DFT results

We ran HSE06@PBE on tetrabromosilane (space group P21/c) (biaxial ε_∥ = +1.5%, (100) plane) and found that its calculated minimum direct band gap is 5.435 eV. We ran B3PW91 on Nowotny–Juza lithium zinc arsenide and found that its calculated minimum direct band gap is 1.556 eV. Measurements on LiZnAs (F-43m) find a band gap of 1.5 eV (direct). When BiNbBr8 (space group C2/m) (-0.75% biaxial strain in the (001) plane) is calculated with HSE06@PBE, the calculated minimum direct band gap is 1.472 eV. We ran PBE0 on HfTi3S8 (space group P-4m2) (on the lattice of HfZr3S8) and found that its calculated minimum direct band gap is 1.627 eV. When ordered Ge1.5Si1.5N4 (space group P-6) (biaxial ε_∥ = -0.75%, (0001) plane) is calculated with HSE06@PBE, the calculated minimum direct band gap is 4.657 eV. We ran GW (G₀W₀@PBE) on Hf3TiO8 (space group P-4m2) and found that its calculated minimum direct band gap is 4.037 eV. We ran HSE06 on Bi2O2Se (space group I4/mmm) (+1.5% shear strain between [100] and [001]) and found that its calculated minimum direct band gap is 2.005 eV. When silver(I) carbonate (space group P-1) (keeping the Na2CO3 lattice) is calculated with HSE06@PBE, the calculated minimum direct band gap is 2.687 eV. We ran GW (G₀W₀@PBEsol) on half-Heusler TiCoSb (space group F-43m) (-1% biaxial strain in the (111) plane) and found that its calculated minimum direct band gap is 2.148 eV. We ran GFN1-xTB (tight binding) on ordered Ge0.1875Si0.8125 (space group Cm) (uniaxial strain ∥ [100]: +2%) and found that its calculated minimum direct band gap is 0.584 eV. We ran PBE0@PBE on CSi3O8 (space group R3m) and found that its calculated minimum direct band gap is 7.798 eV. When MgCdC2S6 (space group R-3) (biaxially strained by +1% in the (0001) plane, cell otherwise fixed) is calculated with HSE06@PBE, the calculated minimum direct band gap is 2.263 eV.